Computed values

compound; symmetry; case; theory; remark; formation energy [eV]
Sc5Te2; Cmcm; neutral Te_{i} defect, in the scandium-rich limit, using a cell of 28 atoms; r2SCAN; -; 5.25
Sb2STe2; P-1; neutral V_{Te} defect (site 1 of 3), 30-atom host supercell, chemical potentials taken from the elemental phases; MS0; doubtful: it includes the strain energy of another functional's geometry; 1.21
AgCu4Sn; F-43m; neutral V_{Ag} defect, 24-atom host supercell, chemical potentials taken from the elemental phases; PET-MAD-S 1.6 (machine-learned potential); -; 0.83
Rh2PtNiAl4; R-3m; neutral Rh vacancy, 32-atom cell, from the pure elements; PBEsol; -; 1.39
ordered Mg0.5Zn0.5S0.875Se0.125; Pm; neutral V_{S} defect (site 2 of 7), 32-atom host supercell, chemical potentials taken from the elemental phases; r2SCAN; -; 4.27
TaRuRh2; P4/mmm; neutral H interstitial, 32-atom cell, from the pure elements; r²SCAN+SOC; doubtful: it includes the strain energy of another functional's geometry; -0.22
Cd5S3Se2; Immm; neutral Se vacancy, 30-atom cell, from the pure elements; HSE06; doubtful: it includes the strain energy of another functional's geometry; 2.49
Hf3Ta2S3Se7; P3m1; neutral V_{Ta} defect (site 2 of 2), 45-atom host supercell, chemical potentials taken from the elemental phases; HSE06+D3(BJ); doubtful: it includes the strain energy of another functional's geometry; 3.83
Sn2S3; -; neutral Sn_{S} defect (3-fold site) in a sheet, in the sulfur-rich limit, using a cell of 30 atoms; r2SCAN; -; 3.54
MgGa3; I4/mmm; neutral V_{Mg} defect, in the magnesium-rich limit, using a cell of 36 atoms; PBEsol; -; 0.73
In3Ga4P4As3; R3m; neutral P vacancy (next to 3 Ga and 1 In), 42-atom cell, from the pure elements; PET-OMat-S+D3(BJ) (machine-learned potential); -; 2.81
Rb2CuF5; P4/mmm; neutral V_{Rb} defect, 32-atom host supercell, chemical potentials taken from the elemental phases; SevenNet-l3i5 (machine-learned potential); -; 5.51
CsRb2Ag3Bi2; R-3m; neutral V_{Rb} defect, 32-atom host supercell, chemical potentials taken from the elemental phases; PBEsol; -; 1.71
ScZrRuGa; P4mm; neutral Ru vacancy, 32-atom cell, from the pure elements; HSE06; doubtful: it includes the strain energy of another functional's geometry; 2.20
CdZn5S4Te2; P3m1; neutral Zn vacancy (site 5 of 5), 36-atom cell, from the pure elements; PBEsol; -; 3.37
Rh3NiAl4; P4/mmm; neutral Rh_{Al} defect (8-fold site), 32-atom host supercell, chemical potentials taken from the elemental phases; HSE06; doubtful: it includes the strain energy of another functional's geometry; 3.31
Hf3Cu2Zn9; C2/m; neutral Zn_{Hf} defect (18-fold site), 28-atom host supercell, chemical potentials taken from the elemental phases; HSE06; doubtful: it includes the strain energy of another functional's geometry; 0.96
Ti2TaAl3; Cmmm; neutral V_{Ti} defect, 36-atom host supercell, chemical potentials taken from the elemental phases; r²SCAN+D3(BJ); doubtful: it includes the strain energy of another functional's geometry; 2.69
Y2AgZn4Al3; P-4m2; neutral V_{Al} defect (4-fold site), 30-atom host supercell, chemical potentials taken from the elemental phases; PET-MAD-S 1.6 (machine-learned potential); -; 1.15
CaMgAu2; P4/mmm; neutral V_{Mg} defect, 32-atom host supercell, chemical potentials taken from the elemental phases; r2SCAN; -; 1.52
Pb3CdSn3Te7; P1; neutral Te_{Pb} defect (site 2 of 3), 28-atom host supercell, chemical potentials taken from the elemental phases; r2SCAN; doubtful: the cells may differ in a second way, such as a distortion that only some of them made, so their differences needn't come from the stated change; 1.57
Sn3Ge4; P-1; neutral V_{Sn} defect (site 3 of 3), in the germanium-rich limit, using a cell of 28 atoms; r²SCAN+SOC; doubtful: it includes the strain energy of another functional's geometry; 2.37
h-LiMnBO3; -; neutral F_{i} defect, 36-atom host supercell, chemical potentials taken from the elemental phases; PBEsol; not the ground state; -2.28
Sc3InAl2N6; P-3m1; neutral Al_{Sc} defect (site 2 of 2), 48-atom host supercell, chemical potentials taken from the elemental phases; vdW-DF-cx; doubtful: it includes the strain energy of another functional's geometry; 2.14
ordered HfSn0.5Ge0.5O4; Cmm2; neutral Ge_{Sn} defect, 48-atom host supercell, chemical potentials taken from the elemental phases; r2SCAN; -; 0.64
Mg2LaAg; F-43m; neutral V_{Ag} defect, 64-atom host supercell, chemical potentials taken from the elemental phases; HSE06; doubtful: it includes the strain energy of another functional's geometry; 1.42
Rb2ZnGe; Cmcm; neutral Zn vacancy, 32-atom cell, from the pure elements; MACE-MPA-0+D3(BJ) (machine-learned potential); -; 0.91
Rb2PdPtO4; Pm; neutral O vacancy (site 1 of 2), 32-atom cell, from the pure elements; PBEsol; doubtful: it relaxed to a cell whose proportions differ from the given one's by over 8%; 2.78
CaGa2As2O7; R32; neutral O vacancy (2-fold site), 36-atom cell, from the pure elements; BEEF-vdW; doubtful: it includes the strain energy of another functional's geometry; 2.75
ordered Na0.5Li0.5BeP; P-3m1; neutral V_{Na} defect, 54-atom host supercell, chemical potentials taken from the elemental phases; PET-MAD-S 1.6 (machine-learned potential); -; 1.71
ordered Hf0.75Ti0.25Se2; -; neutral V_{Se} defect (site 4 of 4) in a sheet, 36-atom host supercell, chemical potentials taken from the elemental phases; HSE06; doubtful: it includes the strain energy of another functional's geometry; 3.42
AgBiW2O8; I-4; neutral O interstitial, 24-atom cell, from the pure elements; r2SCAN; doubtful; 2.41